DFT results

Formula; Case; Method; Closest approach of the molecule's N to any surface Cu atom [Å]; net molecular charge in the adsorbed state (Bader partitioning) [e]
Cu(111) (clean surface); 1,2,4-triazole adsorbed, 0.88 nm² cell; r²SCAN+rVV10; 2.02; 0.04